DFT results

With rVV10, we obtain for ordered Nb₀.₅Ta₀.₅S₁.₅Te₀.₅ (P3m1, trigonal) a density of states within about 0.2 eV of the Fermi level of 0.976 states/eV per atom, a shear modulus (Hill average) of 18.29 GPa, a Young's modulus (Hill average) of 48.83 GPa, an elastic constant C11 of 145.4 GPa, an elastic constant C12 of 49.73 GPa and an elastic constant C13 of 13.23 GPa.
With HSE06 hybrid DFT, we obtain for PdNi2InSb (P3m1) (at 7.5 GPa) a density of states within about 0.2 eV of the Fermi level of 0.359 states/eV per atom.
Calculations on CuRhHf₂ (P4/mmm, tetragonal) with DFT (PBEsol) yield a density of states within about 0.2 eV of the Fermi level of 0.972 states/eV per atom and a mean Fermi velocity of 3.573 10⁵ m/s.
With GAM, we obtain for IrY₃Mg₃Si₂ (P-62m, hexagonal) a density of states within about 0.2 eV of the Fermi level of 0.521 states/eV per atom.
Calculations on AlGaNbTi (Pmmm, orthorhombic) with DFT (PBEsol) yield a density of states within about 0.2 eV of the Fermi level of 0.556 states/eV per atom, a mean Fermi velocity of 4.822 10⁵ m/s, a shear modulus (Hill average) of 65.31 GPa, a Young's modulus (Hill average) of 170.1 GPa, a Poisson's ratio (Hill average) of 0.302 and a longitudinal speed of sound in a polycrystal of 6.058 km/s.
Calculations on AlIn₃P₃N (Pmm2, orthorhombic) with r2SCAN meta-GGA yield a density of states within about 0.2 eV of the Fermi level of 0.023 states/eV per atom.
Calculations on Mg4LaAg (P4/mmm) (on the lattice of Mg4ScAg) with SCAN+rVV10 yield a density of states within about 0.2 eV of the Fermi level of 0.514 states/eV per atom.
Calculations on VTa₅ (Cmmm, orthorhombic) (under biaxial strain of +0.75% in the (010) plane) with MS-PBEl yield a density of states within about 0.2 eV of the Fermi level of 1.461 states/eV per atom.